Simulation summary

NaGdTi2O6 in I-42m, #121 by HSE -> maximum atom-resolved spin moment 6.847 μB
Ca2TiVO6 in P4/mmm, #123, at p = 4.5 GPa by r²SCAN (remark: doubtful) -> maximum atom-resolved spin moment 0.727 μB
V2In4O9 in Pbam, #55 by PBE+U -> maximum atom-resolved spin moment 1.820 μB
Tl2Co2O3 in P43212 by r²SCAN -> maximum atom-resolved spin moment 2.540 μB